Computed values

- rutile TiO2 with 2 In for Ti and 1 Mo for Ti in 8 formula units, lowest arrangement found, stress-free, space group Imm2, the ideal rutile cell's axes a ≤ b, single domain at 0 K and fixed strain: r2SCAN+rVV10 with PBEsol's Born charges and ε∞ (remark: this method missed its lab check; the cell is polar, so this may be a frozen ferroelectric's response; undoped rutile TiO2 comes out much too soft) ΔD/(ε_0 ΔE) along b between E = ±1 MV/cm 57.1, electric-field-induced polarisation at 1 MV/cm along the stiffer of +b and −b 4.96 μC/cm², stored energy density ∫E dP from 0 to 1 MV/cm along b, on the stiffer side of the P–E curve 2.40 J/cm³, induced polarization along b at 1 MV/cm for the field polarity with the larger response 4.98 μC/cm², b-axis energy storage density (ESD) at 1 MV/cm in the softer sense 2.40 J/cm³
- anatase-type TiO2 containing 1 titanium vacancy and 4 O-site F for every 8 formula units, lowest arrangement found, stress-free, space group P2, the ideal anatase cell's axes a ≤ b, single domain at 0 K and fixed strain: LDA (remark: the same calculation in r2SCAN+rVV10 missed its lab check) ΔD/(ε_0 ΔE) along b between E = ±1 MV/cm 46.8, electric-field-induced polarisation at 1 MV/cm along the stiffer of +b and −b 3.99 μC/cm², stored energy density ∫E dP from 0 to 1 MV/cm along b, on the stiffer side of the P–E curve 1.97 J/cm³, induced polarization along b at 1 MV/cm for the field polarity with the larger response 4.12 μC/cm², b-axis energy storage density (ESD) at 1 MV/cm in the softer sense 2.05 J/cm³
- a (110) superlattice of rutile TiO2 and SiO2, 1 and 1 cation planes in turn, stress-free, space group Pmm2, the ideal rutile cell's axes a ≤ b, single domain at 0 K and fixed strain: PBEsol (remark: the same calculation in r2SCAN+rVV10 missed its lab check; the cell is polar, so this may be a frozen ferroelectric's response; undoped rutile TiO2 comes out much too soft) out-of-plane dielectric constant between fields of ±1 MV/cm 26.2, field-induced out-of-plane polarization at 1 MV/cm 2.23 μC/cm², energy storage density (ESD) for a cross-plane field of 1 MV/cm 1.12 J/cm³
- anatase phase of TiO2, (001) film strained 50% of the way to the lattice of SrVO3, space group I41/amd, the ideal anatase cell's axes a ≤ b, single domain at 0 K and fixed strain: r2SCAN+rVV10 with PBEsol's Born charges and ε∞ (remark: this method missed its lab check) out-of-plane differential permittivity averaged over fields from −1 to +1 MV/cm 27.6, out-of-plane induced polarization at 1 MV/cm 2.35 μC/cm², dielectric energy storage density under a field of 1 MV/cm perpendicular to the film 1.18 J/cm³
- aluminum- and fluorine-doped TiO2 anatase (1 Al in place of titanium and 1 F in place of oxygen in 16 formula units), lowest arrangement found, stress-free, space group Pm, the ideal anatase cell's axes a ≤ b, single domain at 0 K and fixed strain: PBEsol (remark: the same calculation in r2SCAN+rVV10 missed its lab check) ΔD/(ε_0 ΔE) along b between E = ±1 MV/cm 55.1, induced polarisation along the b axis at 1 MV/cm 4.79 μC/cm², volumetric capacitive energy density at 1 MV cm⁻¹ along b 2.38 J/cm³
- (110)-oriented TiO2/GeO2 superlattice in the rutile structure, 2 and 2 cation planes in turn, stress-free, space group Pmma, the ideal rutile cell's axes a ≤ b, single domain at 0 K and fixed strain: PBEsol (remark: the same calculation in r2SCAN+rVV10 missed its lab check; the soft mode is very sensitive to the pseudopotentials; undoped rutile TiO2 comes out much too soft) out-of-plane dielectric constant between fields of ±1 MV/cm 29.9, field-induced out-of-plane polarization at 1 MV/cm 2.56 μC/cm², energy storage density (ESD) for a cross-plane field of 1 MV/cm 1.28 J/cm³
- rocksalt MgO with 2 Mg replaced by Be in a supercell of 16 formula units, one quasi-random cell, (111) film at -1% biaxial strain, space group P1, pseudocubic axes a ≤ b ≤ c, single domain at 0 K and fixed strain: PBEsol (remark: not checked against measurements; r2SCAN+rVV10 misses the rise in permittivity seen in real (Be,Mg)O films) out-of-plane differential permittivity averaged over fields from −1 to +1 MV/cm 9.90, electric-field-induced polarisation at 1 MV/cm along the stiffer of the two film-normal directions 0.79 μC/cm², stored energy density U (E = 1 MV/cm, out of plane, stiffer polarity) 0.39 J/cm³
- a (111) superlattice of perovskite SrTiO3 and SrHfO3, 2 and 2 cation planes in turn, stress-free, space group Pc, pseudocubic axes a ≤ b ≤ c, single domain at 0 K and fixed strain: LDA (remark: the same calculation in r2SCAN+rVV10 missed its lab check; omits the quantum motion that keeps real SrTiO3 non-polar) out-of-plane dielectric constant between fields of ±1 MV/cm 58.2, polarization induced by 1 MV/cm (normal to the layers, in the stiffer sense) 5.00 μC/cm², energy density stored at 1 MV/cm (normal to the layers, in the stiffer sense) 2.49 J/cm³, polarization induced by 1 MV/cm (normal to the layers, in the softer sense) 5.12 μC/cm², energy density stored at 1 MV/cm (normal to the layers, in the softer sense) 2.56 J/cm³
- CaHfO3 with the perovskite structure, (001) film at -3% biaxial strain, space group P21/m, pseudocubic axes a ≤ b, single domain at 0 K and fixed strain: LDA (remark: not checked against measurements) out-of-plane differential permittivity averaged over fields from −1 to +1 MV/cm 32.6, out-of-plane induced polarization at 1 MV/cm 2.79 μC/cm², dielectric energy storage density under a field of 1 MV/cm perpendicular to the film 1.40 J/cm³
- perovskite SrTiO3 with 1 Sc and 1 Ta both substituting for Ti per 8 formula units, lowest arrangement found, stress-free, space group Cm, pseudocubic axes a ≤ b ≤ c, single domain at 0 K and fixed strain: LDA (remark: the same calculation in r2SCAN+rVV10 missed its lab check; functionals give different space groups; the cell is polar, so this may be a frozen ferroelectric's response; omits the quantum motion that keeps real SrTiO3 non-polar) ΔD/(ε_0 ΔE) along b between E = ±1 MV/cm 149, electric-field-induced polarisation at 1 MV/cm along the stiffer of +b and −b 12.50 μC/cm², stored energy density ∫E dP from 0 to 1 MV/cm along b, on the stiffer side of the P–E curve 4.61 J/cm³, induced polarization along b at 1 MV/cm for the field polarity with the larger response 13.78 μC/cm², b-axis energy storage density (ESD) at 1 MV/cm in the softer sense 4.77 J/cm³
- rutile TiO2 with 1 Sr for Ti and 1 O vacancy in 8 formula units, lowest arrangement found, stress-free, space group Cm, the ideal rutile cell's axes a ≤ b, single domain at 0 K and fixed strain: LDA (remark: the same calculation in r2SCAN+rVV10 missed its lab check; the cell is polar, so this may be a frozen ferroelectric's response; its symmetry isn't settled; undoped rutile TiO2 comes out much too soft) ΔD/(ε_0 ΔE) along b between E = ±1 MV/cm 30.4, electric-field-induced polarisation at 1 MV/cm along the stiffer of +b and −b 2.50 μC/cm², stored energy density ∫E dP from 0 to 1 MV/cm along b, on the stiffer side of the P–E curve 1.03 J/cm³, induced polarization along b at 1 MV/cm for the field polarity with the larger response 2.71 μC/cm², b-axis energy storage density (ESD) at 1 MV/cm in the softer sense 1.11 J/cm³
- a (100) superlattice of rutile TiO2 and ZrO2, 2 and 2 cation planes in turn, stress-free, space group Pc, the ideal rutile cell's axes, single domain at 0 K and fixed strain: r2SCAN+rVV10 with PBEsol's Born charges and ε∞ (remark: this method missed its lab check; the cell is polar, so this may be a frozen ferroelectric's response; undoped rutile TiO2 comes out much too soft) out-of-plane dielectric constant between fields of ±1 MV/cm 43.8, field-induced out-of-plane polarization at 1 MV/cm 3.79 μC/cm², energy storage density (ESD) for a cross-plane field of 1 MV/cm 1.88 J/cm³
- perovskite-phase CaTiO3 with 2 tantalum substituted for titanium and 1 calcium vacancy for every 8 formula units, lowest arrangement found, stress-free, space group P1, pseudocubic axes a ≤ b ≤ c, single domain at 0 K and fixed strain: LDA (remark: the same calculation in r2SCAN+rVV10 missed its lab check; the cell is polar, so this may be a frozen ferroelectric's response; r2SCAN+rVV10 overestimates undoped CaTiO3's permittivity) ΔD/(ε_0 ΔE) along b between E = ±1 MV/cm 87.6, electric-field-induced polarisation at 1 MV/cm along the stiffer of +b and −b 7.40 μC/cm², stored energy density ∫E dP from 0 to 1 MV/cm along b, on the stiffer side of the P–E curve 3.54 J/cm³, induced polarization along b at 1 MV/cm for the field polarity with the larger response 7.94 μC/cm², b-axis energy storage density (ESD) at 1 MV/cm in the softer sense 3.87 J/cm³
- perovskite-phase SrTiO3 with Ba occupying 3 of the Sr sites in 4 formula units, lowest arrangement found, (001) film at +2% biaxial strain, space group Pmm2, pseudocubic axes a ≤ b, single domain at 0 K and fixed strain: PBEsol (remark: the same calculation in r2SCAN+rVV10 missed its lab check; for one orientation of the dopants; the cell is polar, so this may be a frozen ferroelectric's response; omits the quantum motion that keeps real SrTiO3 non-polar) out-of-plane differential permittivity averaged over fields from −1 to +1 MV/cm 106, out-of-plane induced polarization at 1 MV/cm 9.33 μC/cm², dielectric energy storage density under a field of 1 MV/cm perpendicular to the film 4.37 J/cm³
- SrSnO3 with the perovskite structure, (001) film at -3% biaxial strain, space group I4/mcm, pseudocubic axes a ≤ b, single domain at 0 K and fixed strain: LDA (remark: not checked against measurements) out-of-plane differential permittivity averaged over fields from −1 to +1 MV/cm 16.6, out-of-plane induced polarization at 1 MV/cm 1.38 μC/cm², dielectric energy storage density under a field of 1 MV/cm perpendicular to the film 0.69 J/cm³
- Y/F co-doped SrTiO3 perovskite (1 Y replacing Ti and 1 F replacing O per 8 f.u.), lowest arrangement found, stress-free, space group P1, pseudocubic axes a ≤ b ≤ c, single domain at 0 K and fixed strain: PBEsol (remark: the same calculation in r2SCAN+rVV10 missed its lab check; the field probably drives it into or near another form; the cell is polar, so this may be a frozen ferroelectric's response; omits the quantum motion that keeps real SrTiO3 non-polar) large-signal ε_r (E ∥ a, ±1 MV/cm) 199, P(1 MV/cm) − P(0) along a in the stiffer sense 4.81 μC/cm², a-axis stored energy density U at 1 MV/cm for the stiffer polarity 2.25 J/cm³, P(1 MV/cm) − P(0) along a in the softer sense 30.28 μC/cm², a-axis stored energy density U at 1 MV/cm for the softer polarity 14.51 J/cm³
- La/Al co-doped SrTiO3 perovskite (1 La replacing Sr and 1 Al replacing Ti per 4 f.u.), lowest arrangement found, (001) film clamped to the lattice of SrVO3, space group P2, pseudocubic axes a ≤ b, single domain at 0 K and fixed strain: LDA (remark: the same calculation in r2SCAN+rVV10 missed its lab check; for one orientation of the dopants; omits the quantum motion that keeps real SrTiO3 non-polar) out-of-plane differential permittivity averaged over fields from −1 to +1 MV/cm 59.6, electric-field-induced polarisation at 1 MV/cm along the stiffer of the two film-normal directions 5.15 μC/cm², stored energy density U (E = 1 MV/cm, out of plane, stiffer polarity) 2.53 J/cm³
- Sr3Hf2O7 in the Ruddlesden-Popper structure, (001) film at 0% biaxial strain, space group Cmc21, the ideal Ruddlesden-Popper cell's axes a ≤ b, single domain at 0 K and fixed strain: LDA (remark: not checked against measurements) out-of-plane differential permittivity averaged over fields from −1 to +1 MV/cm 17.0, out-of-plane induced polarization at 1 MV/cm 1.41 μC/cm², dielectric energy storage density under a field of 1 MV/cm perpendicular to the film 0.71 J/cm³
- BaTiO3 with the perovskite structure, (001) film clamped to the lattice of SrMoO3, space group Cm, pseudocubic axes a ≤ b, single domain at 0 K and fixed strain: LDA (remark: the same calculation in r2SCAN+rVV10 missed its lab check; the cell is polar, so this may be a frozen ferroelectric's response) out-of-plane differential permittivity averaged over fields from −1 to +1 MV/cm 45.3, electric-field-induced polarisation at 1 MV/cm along the stiffer of the two film-normal directions 3.50 μC/cm², stored energy density U (E = 1 MV/cm, out of plane, stiffer polarity) 1.71 J/cm³
- CaTiO3 with the perovskite structure, stress-free, space group Pnma, pseudocubic axes a ≤ b ≤ c, single domain at 0 K and fixed strain: PBEsol (remark: the same calculation in r2SCAN+rVV10 missed its lab check; the soft mode is very sensitive to the pseudopotentials; its symmetry isn't settled; r2SCAN+rVV10 overestimates undoped CaTiO3's permittivity) c-axis large-signal dielectric constant κ for a ±1 MV/cm field swing 208, induced polarisation along the c axis at 1 MV/cm 18.33 μC/cm², energy storage density at 1 MV/cm along c 5.11 J/cm³
- TiO2 in its rutile form, (110) film at +1% biaxial strain, space group Imma, the ideal rutile cell's axes a ≤ b, single domain at 0 K and fixed strain: r2SCAN+rVV10 with PBEsol's Born charges and ε∞ (remark: this method missed its lab check; its symmetry isn't settled; undoped rutile TiO2 comes out much too soft) out-of-plane differential permittivity averaged over fields from −1 to +1 MV/cm 152, out-of-plane induced polarization at 1 MV/cm 13.40 μC/cm², dielectric energy storage density under a field of 1 MV/cm perpendicular to the film 6.21 J/cm³
- rutile TiO2 with 1 Al for Ti and 1 V for Ti in 8 formula units, lowest arrangement found, stress-free, space group P1, the ideal rutile cell's axes a ≤ b, single domain at 0 K and fixed strain: r2SCAN+rVV10 with PBEsol's Born charges and ε∞ (remark: this method missed its lab check; the cell is polar, so this may be a frozen ferroelectric's response; undoped rutile TiO2 comes out much too soft) c-axis large-signal dielectric constant κ for a ±1 MV/cm field swing 63.0, field-induced polarization at 1 MV/cm along c (stiffer field polarity) 5.46 μC/cm², capacitive energy density on charging to 1 MV/cm along +c or −c, whichever is dielectrically stiffer 2.73 J/cm³, induced polarization at 1 MV/cm in the softer direction along the c axis 5.52 μC/cm², stored energy density W at E = 1 MV/cm (E ∥ c, softer sense) 2.76 J/cm³
- rutile TiO2 with 1 Al for Ti and 1 Ta for Ti in 8 formula units, lowest arrangement found, (101) film clamped to the lattice of MoO2, space group P1, the ideal rutile cell's axes, single domain at 0 K and fixed strain: LDA (remark: the same calculation in r2SCAN+rVV10 missed its lab check; for one orientation of the dopants; undoped rutile TiO2 comes out much too soft) out-of-plane differential permittivity averaged over fields from −1 to +1 MV/cm 92.6, electric-field-induced polarisation at 1 MV/cm along the stiffer of the two film-normal directions 7.88 μC/cm², stored energy density U (E = 1 MV/cm, out of plane, stiffer polarity) 3.84 J/cm³
- rutile TiO2 with 2 Ti replaced by Al and 1 oxygen vacancy in a supercell of 8 formula units, lowest arrangement found, (101) film clamped to the lattice of RuO2, space group P1, the ideal rutile cell's axes, single domain at 0 K and fixed strain: r2SCAN+rVV10 with PBEsol's Born charges and ε∞ (remark: this method missed its lab check; undoped rutile TiO2 comes out much too soft) out-of-plane differential permittivity averaged over fields from −1 to +1 MV/cm 58.7, electric-field-induced polarisation at 1 MV/cm along the stiffer of the two film-normal directions 5.00 μC/cm², stored energy density U (E = 1 MV/cm, out of plane, stiffer polarity) 2.45 J/cm³
- rutile TiO2, (110) film clamped to the lattice of SnO2, space group Ima2, the ideal rutile cell's axes a ≤ b, single domain at 0 K and fixed strain: PBEsol (remark: the same calculation in r2SCAN+rVV10 missed its lab check; the cell is polar, so this may be a frozen ferroelectric's response; undoped rutile TiO2 comes out much too soft) out-of-plane differential permittivity averaged over fields from −1 to +1 MV/cm 37.6, out-of-plane induced polarization at 1 MV/cm 3.24 μC/cm², dielectric energy storage density under a field of 1 MV/cm perpendicular to the film 1.62 J/cm³
- CaZrO3 with the perovskite structure, stress-free, space group Pnma, pseudocubic axes a ≤ b ≤ c, single domain at 0 K and fixed strain: LDA (remark: not checked against measurements) large-signal ε_r (E ∥ a, ±1 MV/cm) 51.4, change in a-axis polarization from 0 to 1 MV/cm 4.46 μC/cm², energy storage density at 1 MV/cm along the a axis 2.21 J/cm³
- TiO2 in its rutile form, (110) film strained 50% of the way to the lattice of WO2, space group Imma, the ideal rutile cell's axes a ≤ b, single domain at 0 K and fixed strain: PBEsol (remark: the same calculation in r2SCAN+rVV10 missed its lab check; undoped rutile TiO2 comes out much too soft) out-of-plane differential permittivity averaged over fields from −1 to +1 MV/cm 105, out-of-plane induced polarization at 1 MV/cm 9.18 μC/cm², dielectric energy storage density under a field of 1 MV/cm perpendicular to the film 4.39 J/cm³
- perovskite SrTiO3 with 1 Zr for Ti in 4 formula units, (111) film clamped to the lattice of SrRuO3, space group P1, pseudocubic axes a ≤ b ≤ c, single domain at 0 K and fixed strain: PBEsol (remark: the same calculation in r2SCAN+rVV10 missed its lab check; for one orientation of the dopants; seems to include a switch that may be irreversible; the cell is polar, so this may be a frozen ferroelectric's response; omits the quantum motion that keeps real SrTiO3 non-polar) out-of-plane differential permittivity averaged over fields from −1 to +1 MV/cm 165, electric-field-induced polarisation at 1 MV/cm along the stiffer of the two film-normal directions 8.08 μC/cm², stored energy density U (E = 1 MV/cm, out of plane, stiffer polarity) 3.72 J/cm³
- perovskite SrHfO3 with 1 Ta for Hf and 1 N for O in 8 formula units, lowest arrangement found, stress-free, space group P1, pseudocubic axes a ≤ b ≤ c, single domain at 0 K and fixed strain: LDA (remark: not checked against measurements; the cell is polar, so this may be a frozen ferroelectric's response) large-signal ε_r (E ∥ a, ±1 MV/cm) 32.2, P(1 MV/cm) − P(0) along a in the stiffer sense 2.76 μC/cm², a-axis stored energy density U at 1 MV/cm for the stiffer polarity 1.38 J/cm³, P(1 MV/cm) − P(0) along a in the softer sense 2.77 μC/cm², a-axis stored energy density U at 1 MV/cm for the softer polarity 1.38 J/cm³
- rutile TiO2 with 6 Ti replaced by Sn in a supercell of 8 formula units, one quasi-random cell, stress-free, space group Cm, the ideal rutile cell's axes a ≤ b, single domain at 0 K and fixed strain: PBEsol (remark: the same calculation in r2SCAN+rVV10 missed its lab check; functionals disagree on whether it's polar; seems to include a switch that may be irreversible; undoped rutile TiO2 comes out much too soft) ΔD/(ε_0 ΔE) along b between E = ±1 MV/cm 87.6, electric-field-induced polarisation at 1 MV/cm along the stiffer of +b and −b 2.44 μC/cm², stored energy density ∫E dP from 0 to 1 MV/cm along b, on the stiffer side of the P–E curve 1.18 J/cm³, induced polarization along b at 1 MV/cm for the field polarity with the larger response 12.89 μC/cm², b-axis energy storage density (ESD) at 1 MV/cm in the softer sense 1.33 J/cm³
- perovskite LaScO3, (001) film at +3% biaxial strain, space group P21/m, pseudocubic axes a ≤ b, single domain at 0 K and fixed strain: PBEsol (remark: not checked against measurements) out-of-plane differential permittivity averaged over fields from −1 to +1 MV/cm 29.2, out-of-plane induced polarization at 1 MV/cm 2.50 μC/cm², dielectric energy storage density under a field of 1 MV/cm perpendicular to the film 1.25 J/cm³
- a (110) superlattice of rutile TiO2 and HfO2, 2 and 1 cation planes in turn, stress-free, space group P-1, the ideal rutile cell's axes a ≤ b, single domain at 0 K and fixed strain: PBEsol (remark: the same calculation in r2SCAN+rVV10 missed its lab check; the rutile cell can't hold a distortion that may lower it; undoped rutile TiO2 comes out much too soft) out-of-plane dielectric constant between fields of ±1 MV/cm 65.1, field-induced out-of-plane polarization at 1 MV/cm 5.68 μC/cm², energy storage density (ESD) for a cross-plane field of 1 MV/cm 2.82 J/cm³